At the r2SCAN meta-GGA level, substitutional V on the Ni site in amorphous Ni55W45 (mean value over the sites sampled) (remark: not checked against measurements; a learned potential made the glass; only 1 site gave a value; sites were chosen for an easy hop of the host's atom) shows a vacancy exchange barrier with a neighboring Ni vacancy of 0.17 eV.